Simulation summary

- scandium(III) selenide (Sc2Se3) (space group P-31c), neutral Va(Sc) (site 2 of 3), 40-atom supercell, Se-rich conditions: MACE-MPA-0 (machine-learned potential) defect formation enthalpy ΔH_f 1.38 eV
- Pt9AuCu2 (space group P4/mmm), neutral Au vacancy, 48-atom cell, from the pure elements: r2SCAN meta-GGA defect formation enthalpy ΔH_f 0.68 eV
- GaAl5N4P2 (space group P3m1), neutral Va(N) (site 2 of 4), 36-atom supercell, elemental reference states: GGA-PBEsol defect formation enthalpy ΔH_f 5.00 eV
- Ni2AgAl3 (space group P3m1), neutral Ni-on-Ag antisite, 24-atom cell, from the pure elements: SevenNet-l3i5 (machine-learned potential) defect formation enthalpy ΔH_f -0.03 eV
- ZrCu3 intermetallic (space group C2/m), neutral Va(Cu) (site 2 of 3), 36-atom supercell, Zr-rich conditions: r2SCAN meta-GGA defect formation enthalpy ΔH_f 1.00 eV
- Ir2RhNiAl4 intermetallic (space group P4mm), neutral Ni(Ir) (8-fold site), 32-atom supercell, elemental reference states: TM (remark: doubtful: it includes the strain energy of another functional's geometry) defect formation enthalpy ΔH_f 0.80 eV
- anatase (titanium dioxide), neutral Va(Ti), 30-atom supercell, O-rich conditions: WC (remark: doubtful: it includes the strain energy of another functional's geometry) defect formation enthalpy ΔH_f 5.63 eV
- barium calcium hafnium oxide (BaCaHf2O6) (space group Imm2), neutral Va(O) (site 2 of 3), 30-atom supercell, elemental reference states: OFR2 (remark: doubtful: it includes the strain energy of another functional's geometry) defect formation enthalpy ΔH_f 6.80 eV
- Ag4Cu intermetallic (space group C2/m), neutral Va(Ag), 30-atom supercell, Cu-rich conditions: optB88-vdW (remark: doubtful: it includes the strain energy of another functional's geometry) defect formation enthalpy ΔH_f 0.81 eV
- Mo6AgSe8 (space group R-3), neutral Se vacancy (next to 4 Mo), 30-atom cell, from the pure elements: GGA-PBEsol defect formation enthalpy ΔH_f 2.27 eV
- Ta2Rh5Ni intermetallic (space group Pbam), neutral Va(Ni), 32-atom supercell, elemental reference states: r2SCAN meta-GGA defect formation enthalpy ΔH_f 2.31 eV
- Ti4AuSbN2 (space group P-6m2), neutral Va(N), 32-atom supercell, elemental reference states: r²SCAN+SOC defect formation enthalpy ΔH_f 4.04 eV
- Pb4S2SeTe (space group P-1), neutral Va(Pb) (next to 3 S and 3 Se), 32-atom supercell, elemental reference states: r2SCAN meta-GGA defect formation enthalpy ΔH_f 2.51 eV
- Y2TaPd9 intermetallic (space group P4/mmm), neutral Va(Pd) (site 4 of 4), 24-atom supercell, elemental reference states: HSE06 hybrid DFT (remark: doubtful: it includes the strain energy of another functional's geometry) defect formation enthalpy ΔH_f 2.47 eV
- MgAu5Bi (space group P4/mmm), neutral Au interstitial, 28-atom cell, from the pure elements: OFR2 (remark: doubtful: it includes the strain energy of another functional's geometry) defect formation enthalpy ΔH_f -0.35 eV
- SrMg2WN4 (space group Pmn21), neutral N vacancy (3-fold site), 32-atom cell, from the pure elements: PET-OMat-S (machine-learned potential) (remark: doubtful: a label or description may not fit the structure that was computed) defect formation enthalpy ΔH_f 3.06 eV
- indium gallium aluminum nitride (In2Ga2Al3N7) (space group R3m), neutral Va(N) (site 4 of 7), 42-atom supercell, elemental reference states: HSE06 hybrid DFT (remark: doubtful: it includes the strain energy of another functional's geometry) defect formation enthalpy ΔH_f 1.92 eV
- Sc2Hf2N3 (space group P-1), neutral C interstitial, 28-atom cell, from the pure elements: BLYP (remark: doubtful: it includes the strain energy of another functional's geometry) defect formation enthalpy ΔH_f -2.21 eV
- TiRh2Al8 (space group Immm), neutral Rh vacancy, 33-atom cell, from the pure elements: MS-PBEl (remark: doubtful: it includes the strain energy of another functional's geometry) defect formation enthalpy ΔH_f 3.68 eV
- La5Ag2Sn intermetallic (space group I4/mcm), neutral Va(La) (14-fold site), 32-atom supercell, elemental reference states: r2SCAN meta-GGA defect formation enthalpy ΔH_f 1.28 eV
- ScPdNi4 intermetallic (space group F-43m), neutral Pd(Ni), 24-atom supercell, elemental reference states: MACE-MPA-0 (machine-learned potential) defect formation enthalpy ΔH_f 0.11 eV
- scandium zirconium oxide (Sc3ZrO) (space group Pm-3m), neutral Va(Zr), 40-atom supercell, elemental reference states: GGA-PBEsol defect formation enthalpy ΔH_f 0.88 eV
- SrMo2Si2C (space group P4/mmm), neutral H interstitial, 24-atom cell, from the pure elements: r²SCAN+rVV10 defect formation enthalpy ΔH_f 0.28 eV
- InGa5P3As3 (space group P3m1), neutral Va(Ga) (site 5 of 5), 36-atom supercell, elemental reference states: r²SCAN+D3(BJ) (remark: doubtful) defect formation enthalpy ΔH_f 3.80 eV
- Sc5Ni2Bi (space group I4/mcm), neutral Ni vacancy, 32-atom cell, from the pure elements: PET-OMat-S (machine-learned potential) (remark: doubtful: it relaxed to a cell whose proportions differ from the given one's by over 8%) defect formation enthalpy ΔH_f 1.61 eV
- RhCu2Al4 intermetallic (space group Cmmm), neutral Al(Rh), 42-atom supercell, elemental reference states: HSE06 hybrid DFT (remark: doubtful: it includes the strain energy of another functional's geometry) defect formation enthalpy ΔH_f 3.45 eV
- Ti4SiN2 (space group Cmcm), neutral N interstitial, 42-atom cell, from the pure elements: BEEF-vdW (remark: doubtful: it includes the strain energy of another functional's geometry) defect formation enthalpy ΔH_f -0.23 eV
- ZrTi2GeO8 (space group C222), neutral Ti(Zr), 72-atom supercell, elemental reference states: DFT-LDA (remark: doubtful: it includes the strain energy of another functional's geometry) defect formation enthalpy ΔH_f 0.96 eV
- AlB2-type BaGa2, neutral H(i), 24-atom supercell, Ba-rich conditions: HSE06 hybrid DFT (remark: doubtful: it includes the strain energy of another functional's geometry) defect formation enthalpy ΔH_f -0.31 eV
- tantalum nickel germanide (TaNiGe) (space group P-62m), neutral Va(Ge) (next to 3 Ni and 6 Ta), 27-atom supercell, elemental reference states: HSE06 hybrid DFT (remark: doubtful: it includes the strain energy of another functional's geometry) defect formation enthalpy ΔH_f 2.54 eV
- Ti4GaGe7 (space group C2), neutral Ga-on-Ge antisite (site 5 of 5), 48-atom cell, from the pure elements: HSE06 hybrid DFT (remark: doubtful: it includes the strain energy of another functional's geometry) defect formation enthalpy ΔH_f -0.05 eV
- Y4N2S2Se (space group C2/m), neutral Va(N), 27-atom supercell, elemental reference states: DFT-LDA (remark: doubtful: it includes the strain energy of another functional's geometry) defect formation enthalpy ΔH_f 3.79 eV